With PET-OMat-S (machine-learned potential), we obtain for ordered CdSi0.5Ge0.5O3 [R-3] a cell volume per atom of 10 Å^3/atom.
With MACE-MPA-0 (machine-learned potential), we obtain for Ni3SSe2 [Cmcm] a cell volume per atom of 17 Å^3/atom.
With rev-vdW-DF2, we obtain for MoSeTe [P3m1] a cell volume per atom of 23 Å^3/atom.
With GGA-PBEsol, we obtain for Cu3PAs [P-6m2] a cell volume per atom of 17 Å^3/atom.
Calculations on ordered Ba0.5Ca0.5TaO3 [P4/mmm] (at a pressure of 10 GPa) with r²SCAN yield a cell volume per atom of 13 Å^3/atom.
Calculations on MoSi2-type OsAl2 (+1.6% equibiaxial strain in (001)) with GGA-PBEsol yield a cell volume per atom of 14 Å^3/atom.
Calculations on ZrMoCN [R3m] with GGA-PBE yield a cell volume per atom of 11 Å^3/atom.
Calculations on Zn3SeTe2 [P3m1] with GGA-PBEsol yield a cell volume per atom of 26 Å^3/atom.